DFT results

According to HSE06+D3(BJ), C18H10Cl2As2O4 (P21/c) has a ΔEf of -0.10 eV per atom.
At the DFT (r2SCAN) level, Sr4Zr3O10 (I4/mmm) (-1% uniaxial strain along [110]) shows an average transverse strain of 0.286 %.
At the PBEsol+D3 level, ordered Ca3Sn0.5Si0.5O (P4/mmm) shows a ΔEf of -1.77 eV per atom.
At the HSE06+D3 level, PtSeS (P2/m) (P2/m ordering, 67% unlike pairs) shows a cell volume per atom of 20.5 Å^3/atom.
According to DFT-PBEsol, NaLiZnS2 (P3m1) has a G_VRH of 25.51 GPa, an isotropic Young's modulus in the Voigt–Reuss–Hill (VRH) scheme of 63.97 GPa, an isotropic Poisson ratio (VRH) of 0.254, a vL (polycrystal) of 5.116 km/s, a polycrystalline transverse sound velocity of 2.938 km/s and a Debye temperature ΘD from the average sound velocity of 371.3 K.
According to DFT (r2SCAN), Pd3Te8 (R-3) (at 4 gigapascals) has a near-Fermi-level density of states (DOS, window half-width ≈ 0.4 eV) of 0.479 states/eV per atom.
According to PET-OMat-S (machine-learned potential), Cd6S5Se (C222) has a cell volume per atom of 26.7 Å^3/atom.
At the revTPSS level, a sheet of ordered W0.5Mo0.5S1.5Se0.5 (+2% in-plane uniaxial strain perpendicular to the shortest lattice vector, other dimensions fixed) shows a theoretical minimum direct band gap of 1.582 eV.